Computed values

Task: estimate the Stillinger-Weber (force field) result for Cd2SSe (P3m1).
Answer: K0 57 GPa

Task: estimate the PET-OMat-S (machine-learned potential) result for Ge2 Ir1 Ni2 Pd1 Si2 (Pm, monoclinic).
Answer: K0 151 GPa

Task: estimate the PBE+D3(BJ) result for Se (P3_121, trigonal).
Answer: K0 28 GPa
Experiment gives it a bulk modulus of 9.1 GPa (hexagonal, 298 K).

Task: estimate the PET-MAD-S 1.6 (machine-learned potential) result for Cu1 H2 Li1 (P4/mmm, tetragonal).
Answer: K0 81 GPa

Q: What does PBEsol give for fcc Pt?
A: The K0 is 291 GPa.
Experiment gives Pt (Fm-3m) a bulk modulus of 282.7 GPa (fcc, 300 K).

Task: estimate the PBEsol result for La1 Zn1 (Pm-3m, cubic).
Answer: K0 53 GPa

Task: estimate the PBEsol result for ordered Sc0.4In0.2Al0.4N (R-3m, rhombohedral).
Answer: K0 221 GPa

Q: What does PBE+D3(BJ) give for GeSSe (P3m1)?
A: The K0 is 40 GPa.